Crystal  Symmetry  Method  Volume [Å³ per atom]
La5YSn3  P63/mcm, #193  DFT (r2SCAN)  31.9
Ca5NbN5  Cm, #8  DFT (r2SCAN)  16.3